Simulation summary

With r²SCAN+U, we obtain for YCrTeO6 in P-31c, #163 a formation energy of -2.41 eV per atom.

With r²SCAN, we obtain for Ba2Rh9In7 in P6/mmm, #191 a formation energy of -0.42 eV per atom.

Calculations on K4WMoTc2O12 in I41/amd, #141 with r²SCAN+rVV10 yield a volume of 11.9 Å³ per atom.

Calculations on SrCaMn2P4 in Amm2 with r²SCAN yield a magnetic moment of 0.00 μB per atom.

With r²SCAN+U+rVV10, we obtain for V2OCl6 in C2/m, #12 (remark: the magnetic order is undecided) a largest atomic moment of 0.85 μB, a magnetisation of 0.12 T and a lead of parallel spins over the best other order of 0.0 meV per magnetic atom.

Calculations on NaTl3Se4 in P4/nbm, #125 with r²SCAN yield a density of 7.07 g/cm³, an energy above competing phases of 19 meV/atom and a cohesive energy of 2.70 eV/atom.

With GGA-PBE, we obtain for Sr2MgBi2 in Ibam a theoretical least direct gap of 0.62 eV.

With GGA-PBE, we obtain for ScMn2P2 in I4/mmm, #139 a volume of 13.4 Å³ per atom.

Calculations on Na2TcCl6 in R-3, #148 with r²SCAN+rVV10 yield a formation energy of -1.55 eV per atom.

With r²SCAN, we obtain for U2Hf in P6/mmm a largest atomic moment of 1.13 μB, a magnetisation of 0.00 T, a size of the spin polarisation at Fermi level of 0.0 % and a lead of parallel spins over the best other order of -7 meV per magnetic atom.

Calculations on NiB2 in P6/mmm, #191 with r²SCAN yield a magnetisation of 0.58 T and a lead of parallel spins over the best other order of 38.8 meV per magnetic atom.

Calculations on Li5(CN2)N in P3m1 (no spin) with r²SCAN yield a formation energy of -0.58 eV per atom.

With r²SCAN, we obtain for Si5As2P2H8 in C2 a magnetic moment of 0.00 μB per atom.

Calculations on YMgCu in P-62m with GGA-PBE yield a magnetic moment of 0.00 μB per atom.

Calculations on V3B2S2 in P-3m1 with GGA-PBE yield a shear modulus of 158 GPa and a Young's modulus of 376 GPa.

With mBJ, we obtain for C6P2O5 in C2, #5 a theoretical excess of the least direct gap over the band gap in mBJ of 0.00 eV.